According to r²SCAN, BiCo₁₅S₃₂Zn₈ in No. 166 has a density of 4.84 g/cm³, an energy above competing phases of 44 meV/atom and a cohesive energy of 3.81 eV/atom.

At the r²SCAN level, Ni₃Sb₄Th₃ in No. 220 shows a density of 10.14 g/cm³, an energy above competing phases of -183 meV/atom and a cohesive energy of 5.17 eV/atom.

According to r²SCAN+rVV10, CoTh in No. 166 has a density of 10.75 g/cm³, an energy above competing phases of 164 meV/atom, a cohesive energy of 5.67 eV/atom and a states at Fermi level of 0.63 per eV per atom.

According to r²SCAN, KN₉O₂Zr₁₀ in No. 164 (no spin) has a density of 6.65 g/cm³, a cohesive energy of 6.82 eV/atom and a states at Fermi level of 0.212 per eV per atom.

At the r²SCAN level, PaNi5 in P6/mmm shows a density of 11.11 g/cm³, an energy above competing phases of -20 meV/atom, a cohesive energy of 5.30 eV/atom and a states at Fermi level of 1.03 per eV per atom.

At the r²SCAN level, O₆RuSr₄ in No. 167 shows a density of 5.59 g/cm³, an energy above competing phases of -2 meV/atom and a cohesive energy of 5.36 eV/atom.

At the r²SCAN+rVV10 level, TeZr₂ in No. 129 shows a density of 7.01 g/cm³, an energy above competing phases of 86 meV/atom, a cohesive energy of 5.51 eV/atom and a states at Fermi level of 0.35 per eV per atom.

According to r²SCAN, Mn2FeCo3Si2 in Pn-3m has a density of 7.66 g/cm³, an energy above competing phases of 44 meV/atom, a cohesive energy of 4.72 eV/atom and a states at Fermi level of 0.45 per eV per atom.

According to PBEsol, GaNi₄Zn₃ in No. 139 has a density of 8.99 g/cm³ and a states at Fermi level of 0.34 per eV per atom.

According to r²SCAN, Mn3FeOs4 in Im-3m has a density of 15.21 g/cm³, an energy above competing phases of 84 meV/atom, a cohesive energy of 5.81 eV/atom and a states at Fermi level of 0.36 per eV per atom.

According to r²SCAN, Ag₂SiTe₃ in No. 9 has a density of 5.71 g/cm³, an energy above competing phases of 11 meV/atom and a cohesive energy of 2.97 eV/atom.

At the r²SCAN+rVV10 level, BaO₁₆P₄Sb₂ in No. 148 shows a density of 4.35 g/cm³, an energy above competing phases of 56 meV/atom and a cohesive energy of 5.18 eV/atom.

At the r²SCAN+rVV10 level, Ge₇Ni₂₂S₄ in No. 8 shows a density of 7.74 g/cm³, an energy above competing phases of 45 meV/atom, a cohesive energy of 4.79 eV/atom and a states at Fermi level of 0.43 per eV per atom.

According to r²SCAN, AlPd₅Te in No. 123 has a density of 9.75 g/cm³, an energy above competing phases of 13 meV/atom, a cohesive energy of 4.27 eV/atom and a states at Fermi level of 0.46 per eV per atom.

At the r²SCAN level, Mg₃Nb₆O₁₁ in No. 164 shows a density of 5.66 g/cm³ and a cohesive energy of 6.43 eV/atom.

At the r²SCAN level, CaAs2O6 in C2/c shows a density of 3.50 g/cm³, an energy above competing phases of 77 meV/atom and a cohesive energy of 4.62 eV/atom.